| Formula | Case | Functional | Remark | Stiffness coefficient C11 [GPa] | Stiffness coefficient C12 [GPa] | Stiffness coefficient C13 [GPa] | Stiffness coefficient C33 [GPa] | Stiffness coefficient C44 [GPa] |
|---|---|---|---|---|---|---|---|---|
| Y-doped wurtzite Al$_{0.75}$Sc$_{0.25}$N with Y on 8.33% of cation sites | (0001) monodomain film, in-plane biaxial strain +3%, a single quasi-random Al$_{32}$Sc$_{12}$Y$_4$N$_{48}$ configuration | LDA | not checked against measurements | 270 | 138 | 134 | 143 | 116 |